DFT results

- orthorhombic TaPtSi [Pnma]: TASK DOS near E_F (about ±0.4 eV) 0.449 states/eV per atom